We ran TM on Ga₄AlN₅ in No. 119 (8 GPa) and found that its mean atomic volume is 11 Å3/atom.
We ran rVV10 on GaBr₂I in No. 2 and found that its bulk elastic modulus is 12 GPa.
When RbNbS₃ in No. 36 is calculated with PBEsol, the a-axis length is 7.073 Å, the unit cell dimension b is 12.16 Å, the c-axis length is 5.911 Å, the density is 3.586 g/cc and the average distance from each atom to its closest neighbor is 2.539 Å.
When Sc2NiZn3 in R-3m is calculated with HSE06, the calculated energy band gap is 0.0 eV.
When CoSnO₂ in No. 194 is calculated with BLYP, the near-Fermi-level density of states (DOS, window half-width ≈ 0.2 eV) is 0.198 states/eV per atom.
When BaZnSi₂N₄ in No. 82 is calculated with GLLB-SC, the harmonic mean of the directional hole effective masses is 1.524 m_e.
When MgPb₄Te₄Se in No. 12 is calculated with HSE06, the calculated energy band gap is 1.2 eV.
When Ba₂ZrMnO₆ in No. 225 is calculated with MS-B86bl (remark: not the ground state), the calculated energy band gap is 2.0 eV.